sX-LDA gives Zr₃TiSe₈ [No. 65] (+1.5% uniaxial deformation along [010]) a calculated band gap of 0.23 eV.